RbSr2LaBr8 [P2/m, monoclinic] by r²SCAN+rVV10 shifted to the HSE06 gap → refractive index at 589 nm (at 23° from c) 1.71, refractive index at 589 nm (at 23° from a) 1.73, refractive index at 589 nm (along b) 1.74
Ca2MgN [R-3m, rhombohedral] by r²SCAN → volume 24 Å³/atom
HoAuSn [P63mc, hexagonal] by r²SCAN → permittivity at 633 nm (ε1) 22, permittivity at 633 nm (ε2) 29
NpCl2F5 [P-1, triclinic], Np-237 Mossbauer data by r²SCAN+rVV10 → isomer shift against NpAl2 (Np) -35 mm/s